Within r2SCAN, SrMgF4 (space group Cmcm, orthorhombic) is found to have a ΔE(VB1–VB2) of 0.00 eV.

Pb4GeTeS4 (space group R3m, rhombohedral) was studied in r2SCAN+rVV10, where its ΔE(VB1–VB2) equals 0.53 eV.

Within r2SCAN, BaCu2S2 (space group I41/amd, tetragonal) is found to have a ΔE(VB1–VB2) of 0.00 eV.

Rb5(HF2)F4·2H2O (space group Pccn, orthorhombic) was studied in r2SCAN, where its ΔE(VB1–VB2) equals 0.00 eV.

CaMgSnO4 (space group Imma, orthorhombic) was studied in r2SCAN, where its ΔE(VB1–VB2) equals 0.09 eV.

CsPbGaF6 (space group P312, trigonal) was studied in r2SCAN, where its ΔE(VB1–VB2) equals 1.38 eV.

Sr6TiO8 (space group Fm-3m) was studied in r2SCAN, where its ΔE(VB1–VB2) equals 0.00 eV.

Within r2SCAN, monoclinic Li2TiO3 is found to have a ΔE(VB1–VB2) of 0.00 eV.

Na2NdYSe4 (space group P2/m, monoclinic) was studied in r2SCAN+rVV10, where its ΔE(VB1–VB2) equals 0.00 eV.

Within r2SCAN, pretulite (ScPO4) is found to have a ΔE(VB1–VB2) of 0.15 eV.

Within r2SCAN+rVV10, C32H26O2 (space group P-1) is found to have a ΔE(VB1–VB2) of 0.54 eV.

Within r2SCAN, Rb2LiRhH6 (space group P-3m1) is found to have a ΔE(VB1–VB2) of 0.00 eV.

Within r2SCAN+rVV10, BaLaAuTe2S (space group Cmcm, orthorhombic) is found to have a ΔE(VB1–VB2) of 0.06 eV.

Within r2SCAN+rVV10, Tl3Mg2Br7 (space group Cmmm, orthorhombic) is found to have a ΔE(VB1–VB2) of 0.06 eV.

Within r2SCAN, Ba2H3At (space group P-3m1, trigonal) is found to have a ΔE(VB1–VB2) of 1.57 eV.

Within r2SCAN, Li2LaAlO4 (space group I-42m, tetragonal) is found to have a ΔE(VB1–VB2) of 0.27 eV.